PBE gives the (100) surface of TeSe [C2] (5.6 Å film) (remark: doubtful: it includes the strain energy of another functional's geometry) a γ_surf of 0.30 J/m^2. MACE-MPA-0+D3(BJ) (machine-learned potential) predicts that IrCoSi2 [P21] has a bulk modulus of 315 GPa. optB88-vdW predicts that the (11-20) surface plane of akimotoite (magnesium metasilicate) (slab thickness = 7.1 Å) has a CBM depth below vacuum of 3.50 eV. rev-vdW-DF2 predicts that CrOCl [Pmmn] has a direction-averaged hole mass mh (harmonic mean) of 0.837 m_0 and a largest local spin magnetic moment μ_spin of 2.831 μB. PBE predicts that GeNiSi [No. 216] has an enthalpy of formation of -0.17 eV/atom. LDA predicts that the (0 1 0) surface plane of ZrGa2-type TiAl2 (slab thickness = 18.1 Å) has a DOS within ~0.2 eV of EF of 0.448 states/eV per atom. HSE06+D3(BJ) gives a (100) film of gallium oxide (approximately 12 Å thick, with In on the outermost Ga sites) a CBM depth below vacuum of 3.99 eV. WC gives a neutral vacant oxygen site in O3-lithium cobalt oxide (28-atom supercell, referenced to the pure elements) (remark: doubtful: it includes the strain energy of another functional's geometry) a formation energy of 3.40 eV. HSE06 gives a cadmium atom occupying a bismuth lattice site in a sheet of GeBi2Te4 (biaxially strained in plane by +1%, doped at 1 in 8) (remark: doubtful: the k-mesh, or the interpolation on it, may be too coarse) an E_vac − EF of 5.58 eV. PBEsol predicts that Fe substituting for Ni in IrCo2NiAl4 [P4/mmm] (1 in 4) has a ΔE_sub of 0.46 eV. PBE gives the (1 0 0) surface plane of B19 TiPt (slab thickness = 6.9 Å) a computed band gap of 0.00 eV. optB88-vdW gives a neutral vacant selenium site in BaCu2Se2 [No. 139] (25-atom supercell, referenced to the pure elements) a formation energy of 2.22 eV. r²SCAN gives the (1 1 0) surface plane of hafnium silicate [No. 216] (slab thickness = 11.7 Å) a VBM depth below vacuum of 5.63 eV. PBEsol gives the (1 1 0) surface plane of Fe3NiB2 [No. 42] (slab thickness = 3.6 Å) an average distance from each atom to its closest neighbor of 1.970 Å, a slab thickness between the outermost nuclei of 2.448 Å and a smallest interatomic separation of 1.830 Å. PBE predicts that a chlorine atom occupying a nitrogen lattice site (next to 3 Hf and 3 Zr) in HfZr2N3 [No. 164] (1 out of 12) has a DOS within ~0.4 eV of EF of 0.326 states/eV per atom. HSE06@PBE predicts that the (1 1 0) surface plane of GeSiO4 [No. 20] (slab thickness = 5.1 Å) has a computed minimum direct band gap of 6.043 eV. PBEsol predicts that WMoGeSi3 [No. 99] has a cell parameter a of 3.225 Å and a length of lattice vector c of 7.917 Å. PW91 predicts that the (1 0 0) surface plane of lithium thiophosphate [No. 121] (slab thickness = 11.1 Å) has a VBM depth below vacuum of 5.48 eV. PBEsol predicts that In2Ga2As3Sb [No. 25] has a cell volume per atom of 26.9 A^3/atom. r²SCAN predicts that the (0 1 0) surface plane of PdNiSi2 [No. 26] (slab thickness = 17.8 Å) has a DOS within ~0.2 eV of EF of 0.389 states/eV per atom. r²SCAN gives the (11-20) surface plane of dibarium nitride [No. 166] (slab thickness = 9.8 Å) an E_vac − EF of 2.14 eV. In the lab, SiO2 (amorphous) shows an ionisation energy of 9.4 eV. LDA gives the (1 1 0) surface plane of orthorhombic tridymite (silica) [No. 20] (slab thickness = 13.1 Å) a VBM depth below vacuum of 6.40 eV. LDA gives Al substituting for Ga in GaN [Cmc21] (under +1.2% of biaxial strain in the (11-20) plane, 1 in 16) a ΔE_sub of -1.80 eV. PBE+SOC predicts that a (001) film of zirconia (approximately 8 Å thick, with Se on the outermost O sites) has a VBM depth below vacuum of 5.77 eV. WC gives the (11-20) surface plane of Pb2SSe [No. 166] (slab thickness = 8.5 Å) a CBM depth below vacuum of 3.49 eV. PBEsol gives a neutral Li interstitial in InAl3O6 [R3] (40-atom cell, from the pure elements) (remark: doubtful: it includes the strain energy of another functional's geometry) a formation energy of 0.72 eV. PBE+D3(BJ) gives neutral interstitial fluorine in WMo3Se8 [No. 187] (36-atom supercell, referenced to the pure elements) a formation energy of 1.61 eV. PBEsol predicts that a vanadium atom occupying an osmium lattice site in rutile-type osmium dioxide (1 out of 8) has a DOS within ~0.4 eV of EF of 0.715 states/eV per atom. r²SCAN gives Sn2Si3GeN8 [No. 6] a direction-averaged optical dielectric constant of 4.832 and a static refractive index n(0) averaged over directions of 2.198. PBE gives a sheet of HfSTe [P3m1] (2 layers) a DOS within ~0.2 eV of EF of 0.209 states/eV per atom. r²SCAN predicts that a neutral C interstitial in LaPt2Si2 [I4/mmm] (25-atom cell) has a DOS within ~0.4 eV of EF of 0.381 states/eV per atom. PBE gives the (100) surface of Li2BaSi [Pmmn] (7.0 Å film) an average distance from each atom to its closest neighbor of 2.792 Å, a slab thickness between the outermost nuclei of 4.971 Å and a smallest interatomic separation of 2.555 Å.